Calculated properties

At the WC level, the lithium gold silicide LiAu2Si [Fm-3m] shows a compression modulus of 116 GPa.